Computed values

A neutral C antisite on the Ga site (next to 6 Ga and 6 Mo) in VMo3Ga2C2 (P3m1) (pure-element reservoirs, 32-atom supercell) was studied in PBEsol, where its formation energy equals 3.51 eV. Within LDA, Bi on the Ge site in ordered Si1.5Ge0.5C (P2) (1 out of 4) is found to have a density of states within about 0.4 eV of the Fermi level of 0.090 states/eV per atom.